## chlorinated rutile TiO2(110), with 2.6 terminal Cl and 2.6 bridging Cl per nm², surface Ti atom (bonded to 5 O, and to O of the adsorbate; 2.5 Å below the adsorbate-free surface's top heavy atom) beside intact adsorbed HCOOH, coverage 0.87 per nm²
r²SCAN+rVV10 results
shortest Ti-O bond distance: 1.92 Å
longest Ti–O bond: 1.99 Å
length of the Ti-O bond to the adsorbed species: 2.05 Å